DFT results

[PBEsol] rhombohedral Ti5Al2CN2 [R-3m], neutral vacancy on the Ti sublattice (next to 3 N), 40-atom cell, from the pure elements: formation energy = 3.6 eV
[r²SCAN+SOC] triclinic Cd3Zn3STe5 [P1], neutral vacancy on the Cd sublattice (site 1 of 3), 24-atom cell, from the pure elements (remark: doubtful: it includes the strain energy of another functional's geometry): formation energy = 2.5 eV
[r²SCAN+SOC] monoclinic Ba3YSb3 [C2/c], neutral vacancy on the Sb sublattice (next to 2 Y), 28-atom cell, from the pure elements (remark: doubtful: it includes the strain energy of another functional's geometry): formation energy = 3.9 eV
[HSE06] Hf2Nb4CN5 [P3m1], neutral Hf vacancy (next to 6 N), 48-atom cell, from the pure elements (remark: doubtful: it includes the strain energy of another functional's geometry): formation energy = 2.4 eV
[r²SCAN+rVV10] orthorhombic TaMoCo4Pt2 [Amm2], neutral Ta-on-Pt antisite defect (site 1 of 2), 32-atom cell, from the pure elements (remark: doubtful: it includes the strain energy of another functional's geometry): formation energy = 1.8 eV
[MACE-MPA-0 (machine-learned potential)] Sc3InO [Pm-3m], neutral O vacancy, 35-atom cell, from the pure elements: formation energy = 6.8 eV
[r²SCAN] tetragonal Zr2FePt9 [P4/mmm], neutral Fe-on-Pt antisite defect (site 1 of 4), 24-atom cell, from the pure elements (remark: not the ground state): formation energy = 0.0 eV
[PBEsol] tetragonal SrScSb [I4/mmm], neutral vacancy on the Sb sublattice, 30-atom cell, from the pure elements: formation energy = 3.9 eV
[SevenNet-0 (machine-learned potential)] monoclinic TaNb2MoS8 [Cm], neutral Ta self-interstitial, 24-atom cell, from the pure elements (remark: doubtful: it includes the strain energy of another functional's geometry): formation energy = -1.5 eV
[r²SCAN+SOC] trigonal SrLaCu2As2 [P-3m1], neutral Sr-on-La antisite defect, 24-atom cell, from the pure elements (remark: doubtful: it includes the strain energy of another functional's geometry): formation energy = 0.6 eV
[HSE06] Sn8GeSi7 [P-4], neutral Si interstitial, 32-atom cell, from the pure elements (remark: doubtful: it includes the strain energy of another functional's geometry): formation energy = 3.2 eV
[r²SCAN] Ni3Cu4 [I4/mmm], neutral Ni vacancy (next to 4 Cu and 8 Ni), 35-atom cell, Cu-rich: formation energy = 1.5 eV
[MACE-MPA-0 (machine-learned potential)] tetragonal Sr2BiF2 [I4/mmm], neutral vacancy on the Sr sublattice, 25-atom cell, from the pure elements: formation energy = 2.9 eV
[HSE06] tetragonal Zr2NbAu [P4/mmm], neutral Au-on-Nb antisite defect, 32-atom cell, from the pure elements (remark: doubtful: it includes the strain energy of another functional's geometry): formation energy = -0.7 eV
[rev-vdW-DF2] tetragonal La2TiIr3Si4 [P-4m2], neutral vacancy on the Ir sublattice (5-fold site), 30-atom cell, from the pure elements (remark: doubtful: it includes the strain energy of another functional's geometry): formation energy = 2.2 eV
[PET-OMat-S (machine-learned potential)] triclinic Ag8In2Sn [P-1], neutral Sn-on-In antisite defect, 33-atom cell, from the pure elements: formation energy = 0.1 eV
[r²SCAN] orthorhombic Ti2Si3 [Fmmm], neutral vacancy on the Si sublattice (site 1 of 2), 30-atom cell, Si-rich: formation energy = 1.8 eV
[PET-OMat-S (machine-learned potential)] monoclinic Mo5Ag [C2/m], neutral vacancy on the Mo sublattice (site 2 of 3), 36-atom cell, Ag-rich: formation energy = 2.7 eV
[r²SCAN] CsCl-type LiPb, neutral Li-on-Pb antisite defect, 32-atom cell, Pb-rich: formation energy = 0.6 eV
[MACE-MPA-0 (machine-learned potential)] tetragonal LaRh2P2 [I4/mmm], neutral vacancy on the Rh sublattice (5-fold site), 30-atom cell, from the pure elements: formation energy = 1.8 eV
[SOGGA] monoclinic Pb3SSe2 [C2/c], neutral Se self-interstitial, 36-atom cell, from the pure elements (remark: doubtful: it includes the strain energy of another functional's geometry): formation energy = 1.1 eV
[optB88-vdW] Sr2Rh3Zn [R-3m], neutral Rh-on-Zn antisite, 24-atom cell, from the pure elements (remark: doubtful: it includes the strain energy of another functional's geometry): formation energy = 0.2 eV
[PET-OMAD-S (machine-learned potential)] X2-Sc2SiO5, neutral interstitial He, 32-atom cell, from the pure elements: formation energy = 0.9 eV
[r²SCAN+D3(BJ)] tetragonal Ca2Pt3AgGe4 [P-4m2], neutral vacancy on the Pt sublattice (5-fold site), 30-atom cell, from the pure elements: formation energy = 2.2 eV